Computed values

Q: What does PBE+U give for warwickite Fe2BO4 in Pnma?
A: The net moment is 0.14 μB/atom.

Q: What does DFT-PBE give for monoclinic In<sub>2</sub>V<sub>2</sub>O<sub>3</sub>S<sub>3</sub> in C2, no. 5 (alternating spin-up and spin-down (100) planes)?
A: The net moment is 0.00 μB/atom.